## otherwise clean Si(001)-2x1 strained in plane by −3.0%, reaction SiH2* → SiH* + H* (decomposition of an adsorbed fragment; the group's H moves to a surface Si atom that is bonded to its site) bridging neighbouring atoms of two dimers in one row (Si and Si), 2.22 nm² cell
RPBE//r2SCAN+rVV10 results
remark: r2SCAN+rVV10 missed its lab check on barriers; a spin crossing wasn't calculated; a state with two lone dangling bonds may have a lower, spin-polarized form; its electronic state is in doubt
reverse barrier: 0.69 eV